formula; case; method; remark; shortest lattice parameter of the pseudocubic cell [Å]; pseudocubic lattice parameter bpc, with apc ≤ bpc ≤ cpc [Å]; largest pseudocubic lattice parameter [Å]
polar orthorhombic (Pca21) HfO2 with Er on 6.25% of the cation sites and compensating vacancies on 1.56% of the O sites; clamped to the polar phase's (111) plane at +2% biaxial strain, in its own lowest orientation, one quasi-random Hf30Er2O63 cell; r²SCAN; not checked against measurements; 5.089; 5.120; 5.304
monoclinic Hf0.5Zr0.5O2, space group P21/c, with Mg on 6.25% and Nb on 12.5% of cation sites; fully relaxed Hf13Zr13Nb4Mg2O64 supercell, one special quasi-random structure; r²SCAN; not checked against measurements; 5.102; 5.177; 5.292